DFT results

CoTeBr [P3m1], lattice parameters set to RhTeBr values
functional: vdW-DF2
C33: 15.94 GPa
C44: 4.97 GPa
Poisson's ratio (Hill): 0.238

PdNi₂ [P-3m1]
functional: LDA
density of states within about 0.2 eV of the Fermi energy: 1.663 states/eV per atom
⟨vF⟩: 2.599 10⁵ m/s
spin polarization near EF: -74.97 %
largest local magnetic moment (spin contribution): 0.724 μ_B
orbital magnetic moment of the most magnetic element: 0.064 μ_B

FePtSi [P6₃/mmc], lattice parameters set to FeNiSi values
functional: PBEsol
C44: 98.99 GPa
largest local magnetic moment (spin contribution): 0.215 μ_B

ordered ZrSe₀.₇₅Te₁.₂₅ [Cm]
functional: r²SCAN+rVV10
cell volume per atom: 29.7 Å³ per atom

C₆H₄ClN₃ [P-1]
functional: rVV10
formation energy: -0.02 eV per atom

Co3Rh3Pt2 [Pmm2]
functional: SOGGA
remark: doubtful: it includes the strain energy of another functional's geometry
formation energy: 0.01 eV per atom

C₃H₁₂AlN [R3m], +1.2% (11-20) biaxial strain
functional: LDA
cell volume per atom: 8.4 Å³ per atom

MgCd4Zn3Se8 [P3m1]
functional: PET-MAD-S 1.6 (machine-learned potential)
cell volume per atom: 26.2 Å³ per atom

Fe₄IrCd₅ [P4/mmm]
functional: r²SCAN
net spin moment: 1.13 μB/atom

NbWSe₂Te₂ [P3m1], +0.5% (0001) biaxial strain
functional: rev-vdW-DF2
cell volume per atom: 23.9 Å³ per atom

Ga₄Al₃PAs₆ [R3m]
functional: PBEsol
hole effective mass mh* harmonically averaged over directions: 0.154 mₑ

YGaBr₆ [Fm-3m]
functional: PBEsol
cell volume per atom: 36.6 Å³ per atom

CrFe5Zn2 [I4/mmm]
functional: r²SCAN
remark: doubtful: it relaxed to a cell whose proportions differ from the given one's by over 8%
density of states within about 0.2 eV of the Fermi energy: 0.539 states/eV per atom
spin polarization near EF: -68.14 %
largest local magnetic moment (spin contribution): 3.161 μ_B
orbital magnetic moment of the most magnetic element: -0.018 μ_B

LiNbIrAl [P4/nmm]
functional: HSE06
calculated VBM–CBM gap: 0.00 eV

C₁₀H₄N₄S₄ [P2₁/c], pressurized to 4 GPa
functional: LDA
hole effective mass mh* harmonically averaged over directions: 0.930 mₑ

EuCa6 [R-3]
functional: SOGGA
calculated VBM–CBM gap: 0.00 eV

TeAsBr [C2/m], on the lattice of TeAsI
functional: MGGAC
electron band mass: 0.37 mₑ

SrLi₂Y₃S₆ [C2/m]
functional: vdW-DF-cx
cell volume per atom: 21.4 Å³ per atom

ZrAu₂ [Cmmm]
functional: BEEF-vdW
density of states within about 0.4 eV of the Fermi energy: 0.647 states/eV per atom

KMg₄Bi₃ [P4/mmm]
functional: r²SCAN
calculated min. direct gap: 0.959 eV

CSi₄ [Imm2], +3% (001) biaxial strain
functional: r²SCAN
elastic strain energy: 19.88 meV atom⁻¹
avg. in-plane stress (+ = tension): 6.594 GPa

Ba2CoAuN2 [Pmmm], on the lattice of Ba2CoCuN2
functional: r²SCAN
net spin moment: 0.00 μB/atom

SnC₂N₂Se₂ [P-1]
functional: rev-vdW-DF2
electron band mass: 1.18 mₑ

InAl₂P₂As [Imm2]
functional: AFQMC
cohesive energy: 3.875 eV per atom